{"compound": "rhombohedral RbCrSe2(11-20)", "space_group": "R3m", "system": "3.8 Å film", "method": "r²SCAN", "magnetization M [μ_B/atom]": 0.8}
{"compound": "Pt5B2", "space_group": "P-1", "system": "neutral B vacancy, 28-atom cell, B-rich", "method": "HSE", "remark": "doubtful: it includes the strain energy of another functional's geometry", "formation enthalpy [eV]": 1.2}
{"compound": "monoclinic Ti3InN", "space_group": "C2/m", "method": "GGA-PBEsol", "lowest ω_opt(Γ) (< 0 if imaginary) [cm⁻¹]": 113.4}
{"compound": "hexagonal Y6NiIn2", "space_group": "P-62m", "method": "LDA", "DOS near EF (about ±0.4 eV) [states/eV per atom]": 1.375}
{"compound": "orthorhombic Cr4N", "space_group": "Fdd2", "method": "MACE-MPA-0 (machine-learned potential)", "E_form [eV per atom]": -0.1}
{"compound": "orthorhombic CuSiO3", "space_group": "Pmma", "system": "Al(Si) center, 25% Al", "method": "r²SCAN+rVV10", "remark": "not the ground state", "unit cell dimension a [Å]": 8.337, "b [Å]": 2.846, "lattice constant c [Å]": 4.661, "⟨dNN⟩ (dopant site, 4-fold coordination) [Å]": 1.750, "volumetric strain based on volume per atom [%]": -1.278}
{"compound": "orthorhombic Ni3Ag3Sn2", "space_group": "Pmm2", "system": "V(Ni)[0] center (site 1 of 2), 32-atom cell", "method": "HSE", "DOS near EF (about ±0.4 eV) [states/eV per atom]": 0.392}
{"compound": "trigonal Zr2TiMo3N6", "space_group": "P312", "system": "C(N) center, 1 in 18", "method": "r²SCAN", "remark": "doubtful: the cells may differ in a second way, such as a distortion that only some of them made, so their differences needn't come from the stated change", "energy of substitution [eV]": 1.4}
{"compound": "orthorhombic NbW3S2Se6", "space_group": "Imm2", "system": "Ga(W) center (next to 6 Se), 1 in 6", "method": "HSE06+D3(BJ)", "DOS near EF (about ±0.4 eV) [states/eV per atom]": 0.361}
{"compound": "melilite-type Ba2CuGe2O7(100)", "system": "12.7 Å film", "method": "HSE", "calculated bandgap [eV]": 2.3}
{"compound": "monoclinic PdZrWSe6", "space_group": "Cm", "system": "nanosheet, 1 layer", "method": "r²SCAN+D3(BJ)", "DOS near EF (about ±0.2 eV) [states/eV per atom]": 0.275}
{"compound": "orthorhombic NbPt2(110)", "space_group": "Immm", "system": "4.6 Å film", "method": "r²SCAN+SOC", "DOS near EF (about ±0.2 eV) [states/eV per atom]": 0.577}
{"compound": "trigonal Ta2MoSi2C5", "space_group": "P3m1", "system": "Ta(Mo)[0] center, 40-atom cell, from the pure elements", "method": "AM05", "remark": "doubtful: it includes the strain energy of another functional's geometry", "formation enthalpy [eV]": -0.9}
{"compound": "orthorhombic ZrPtSi2", "space_group": "Cmcm", "system": "Ga(Si) center (3-fold site), 1 in 36", "method": "r²SCAN+D3(BJ)-ATM+SOC", "DOS near EF (about ±0.4 eV) [states/eV per atom]": 0.244}
{"compound": "orthorhombic HMnOCl", "space_group": "Cmc21", "system": "Al(Mn) center, 1 in 8", "method": "GGA-PBEsol", "remark": "doubtful: the moment doesn't fit the electron count, so bands are partly filled on this k-mesh", "net spin magnetisation per cell [μB]": 4.124, "largest local spin magnetic moment μ_spin [μB]": 4.194}
{"compound": "tetragonal Fe2PtPdNi2(101)", "space_group": "P4/mmm", "system": "10.2 Å film", "method": "r²SCAN+rVV10", "DOS near EF (about ±0.2 eV) [states/eV per atom]": 0.780, "DOS spin polarization near EF [%]": -56.72, "largest local spin magnetic moment μ_spin [μB]": 3.265}
{"compound": "trigonal Pd6S", "space_group": "P-31c", "system": "Pt(Pd) center, 1 in 36", "method": "r²SCAN", "energy of substitution [eV]": 0.1}
{"compound": "tetragonal Cd2Zn3S4Se(100)", "space_group": "I-4m2", "system": "5.9 Å film", "method": "N12", "E_vac − E_VBM [eV]": 5.5}
{"compound": "tetragonal TaMo2", "space_group": "I4/mmm", "system": "V(Ta)[0] center, 27-atom cell, Ta-rich", "method": "GGA-PBEsol", "formation enthalpy [eV]": 4.8}
{"compound": "Mg2InBi", "space_group": "P4/mmm", "system": "Sn substituting for Bi, 1 in 8", "method": "PET-MAD-S 1.6 (machine-learned potential)", "energy of substitution [eV]": -0.1}
{"compound": "tetragonal La2AgCu(110)", "space_group": "P4/mmm", "system": "13.1 Å film", "method": "PET-OMAD-S (machine-learned potential)", "E_surf [J/m^2]": 0.7}
{"compound": "rhombohedral MgSe2", "space_group": "R-3m", "system": "V(Mg)[0] center, 24-atom cell, Se-rich", "method": "HSE", "remark": "doubtful: it includes the strain energy of another functional's geometry", "formation enthalpy [eV]": 1.9}
{"compound": "trigonal Co2AlSi2", "space_group": "P-3m1", "system": "Ga(Co) center, 1 in 12", "method": "AM05", "remark": "doubtful: it includes the strain energy of another functional's geometry", "energy of substitution [eV]": 2.5}
{"compound": "tetragonal TiPt7(100)", "space_group": "I4/mmm", "system": "5.8 Å film", "method": "r²SCAN", "⟨dNN⟩ [Å]": 2.699, "slab thickness between the outermost nuclei [Å]": 3.861, "minimum atomic pair distance r_min [Å]": 2.671}
{"compound": "trigonal Zr4TiNbN6", "space_group": "P3m1", "system": "V(N)[0] center (site 5 of 6), 48-atom cell, from the pure elements", "method": "HSE", "remark": "doubtful: it includes the strain energy of another functional's geometry", "formation enthalpy [eV]": 2.2}
{"compound": "monoclinic Ge4S2SeTe", "space_group": "Cc", "system": "Bi(Te) center, 1 in 4", "method": "r²SCAN+rVV10", "energy of substitution [eV]": 1.2}
{"compound": "fergusonite LuNbO4", "space_group": "C2/c", "method": "r²SCAN", "calculated widest band gap in the vicinity of the Fermi level [eV]": 4.087, "calculated ε(lowest unoccupied) − ε(highest occupied) [eV]": 4.087}
{"compound": "Mg2SiO4", "space_group": "Fd-3m", "system": "As substituting for Si, 1 in 8", "method": "r²SCAN", "net spin magnetisation per cell [μB]": 1, "largest local spin magnetic moment μ_spin [μB]": 0.177}
{"compound": "rhombohedral AgSCO3F3", "space_group": "R-3", "system": "nanosheet, 2 layers", "method": "r²SCAN+D3(BJ)", "E_vac − E_VBM [eV]": 7.0}
{"compound": "orthorhombic ordered Sr0.5Ca0.5Ga(010)", "space_group": "Amm2", "system": "6.2 Å film", "method": "r²SCAN", "DOS near EF (about ±0.2 eV) [states/eV per atom]": 0.406}
{"compound": "tetragonal ScFeSi(100)", "space_group": "I4/mmm", "system": "3.8 Å film", "method": "HSE", "DOS near EF (about ±0.2 eV) [states/eV per atom]": 0.389, "DOS spin polarization near EF [%]": -30.85, "largest local spin magnetic moment μ_spin [μB]": 3.007}
{"compound": "hexagonal Hf5MoN6", "space_group": "P-6m2", "method": "GGA-PBEsol", "DOS near EF (about ±0.4 eV) [states/eV per atom]": 0.388}